MnAlSi (I4mm), (110) surface, 10.6 Å film by r2SCAN meta-GGA (remark: doubtful) -> specific surface energy 1.65 J/m²
CoNi2Zn (R-3m), (10-10) surface, 5.1 Å film by SevenNet-l3i5 (machine-learned potential) -> specific surface energy 1.79 J/m²
CaCoSi (P4/nmm), (100) face, 17.4-Å-thick slab by DFT (PBEsol) -> specific surface energy 1.41 J/m²
HfTi5In6 (Immm), (001) face, 19.0-Å-thick slab by optB88-vdW (remark: doubtful: it includes the strain energy of another functional's geometry) -> specific surface energy 1.31 J/m²
wurtzite AlAs, (11-20) face, 6.0-Å-thick slab by DFT (PBEsol) -> specific surface energy 0.79 J/m²
MoMnIrSi (F-43m), (110) face, 4.2-Å-thick slab by SevenNet-l3i5 (machine-learned potential) -> specific surface energy 1.88 J/m²
CdZn3Se3Te (P3m1), (11-20) face, 8.2-Å-thick slab by HSE06 hybrid DFT -> specific surface energy 0.16 J/m²
TaRuCu2 (I4/mmm), (100) surface, 9.1 Å film by N12 (remark: doubtful: it includes the strain energy of another functional's geometry) -> specific surface energy 2.57 J/m²
orthorhombic AgInSe2, (010) face, 17.1-Å-thick slab by optB86b-vdW (remark: doubtful: it includes the strain energy of another functional's geometry) -> specific surface energy 0.40 J/m²
Pt2Ag (P-3m1), (10-11) surface, 13.6 Å film by DFT (PBEsol) -> specific surface energy 1.85 J/m²
Nb6VPt (I4/mmm), (100) face, 11.4-Å-thick slab by DFT (PBEsol) -> specific surface energy 2.41 J/m²
Sm-type Li, (0001) face, 7.4-Å-thick slab by PET-MAD-S 1.6 (machine-learned potential) -> specific surface energy 0.51 J/m²